When Rb2AgRhH6 [P-3m1] (-3% biaxial strain in the (0001) plane) is calculated with HSE06 hybrid DFT, the calculated band gap is 3.4 eV.

We ran HISS on InGa3AlSb5 [R3m] (+2% biaxial strain in the (0001) plane) and found that its calculated band gap is 0.6 eV.

When B5N4P [I-4m2] is calculated with GFN1-xTB (tight binding), the calculated band gap is 2.6 eV.

We ran HSE06 hybrid DFT on GaScIn2N4 [Cm] (+2% biaxial strain in the (100) plane) and found that its calculated band gap is 2.0 eV.

When body-centered cubic sulfur(VI) fluoride is calculated with DD-RSH-CAM, the calculated band gap is 15.7 eV.

We ran HSE06 hybrid DFT on InAl3N4 [Pmm2] and found that its calculated band gap is 3.2 eV.

We ran HSEsol on Pd4AuSn [C2/m] and found that its calculated band gap is 0.0 eV.

We ran HSE06 hybrid DFT on BaTlSCl [R3m] and found that its calculated band gap is 3.5 eV.

We ran DD-RSH-CAM on Cs3FrBr4 [Cmmm] (-0.75% biaxial strain in the (010) plane) and found that its calculated band gap is 7.5 eV.

We ran DFT-LDA on platinum digermanide [Fm-3m] (on the lattice of PtSn2) and found that its calculated band gap is 0.0 eV. Experiment gives unstrained PtGe2 (Pnnm) a band gap of 0 eV (metallic, no gap).

We ran DFT-LDA on GaRu2Y2 [Immm] and found that its calculated band gap is 0.0 eV.

We ran optB88-vdW on RbPSe3 [Immm] and found that its calculated band gap is 0.5 eV.

When Mo9W2Nb [Immm] (+0.75% biaxial strain in the (010) plane) is calculated with HISS, the calculated band gap is 0.0 eV.

When KTl2InBr4 [P2/m] (-2.4% biaxial strain in the (100) plane, other dimensions held) is calculated with optB88-vdW, the calculated band gap is 1.7 eV.

When Ir2Sc3Mg [P4/mmm] is calculated with AM05, the calculated band gap is 0.0 eV.

We ran HSE06 hybrid DFT on cubic WSrO3 and found that its calculated band gap is 0.0 eV.

When Th2NAsO [P3m1] (+1% biaxial strain in the (0001) plane) is calculated with HSE06 hybrid DFT, the calculated band gap is 1.6 eV.

When scandium sesquioxide [C2/m] is calculated with HSE06 hybrid DFT, the calculated band gap is 5.5 eV. Experimentally, Sc2O3 (cubic, Ia-3) has a band gap of 6.0 eV.

When MgAcSiBr [R-3m] is calculated with RS-DDH, the calculated band gap is 1.6 eV.

When BeCd4Te5 [R3m] is calculated with HSE06 hybrid DFT, the calculated band gap is 1.7 eV.

When Ga3Sr3Ge2SbO14 [P321] (+3% biaxial strain in the (0001) plane, other dimensions held) is calculated with DD-RSH-CAM, the calculated band gap is 6.8 eV.

When AgTi2 [I4/mmm] (+1% uniaxial strain along [100]) is calculated with HSE06 hybrid DFT, the calculated band gap is 0.0 eV.

We ran HSE06 hybrid DFT on AlPd2Sr [P63/mmc] and found that its calculated band gap is 0.0 eV.

When ordered Mg0.25Cd0.5Zn0.25O [Amm2] is calculated with HSE06 hybrid DFT, the calculated band gap is 1.9 eV.

We ran HSE06 hybrid DFT on Cu2ScLaO4 [P-3m1] and found that its calculated band gap is 3.6 eV.

When Ga2CuAgSe4 [I-4] (at 4 GPa) is calculated with PBE0-1/3, the calculated band gap is 2.9 eV.

When In6NP5 [P3m1] is calculated with sX-LDA, the calculated band gap is 0.0 eV.

When MoRh2Cu [Pmmm] is calculated with HSE06 hybrid DFT, the calculated band gap is 0.0 eV.

We ran BLYP on ordered In0.5Ga0.5Sb [P3m1] and found that its calculated band gap is 0.0 eV. In experiments on In0.5Ga0.5Sb (alloy, F-43m), the band gap is 0.34 eV.

When TiZr2WN4 [Pmm2] is calculated with HSE06 hybrid DFT, the calculated band gap is 0.0 eV.

We ran DFT-LDA on SnMo2TiS8 [P2/m] and found that its calculated band gap is 0.0 eV.

We ran HSEsol+SOC on Zn4MoTi [P4/mmm] and found that its calculated band gap is 0.0 eV.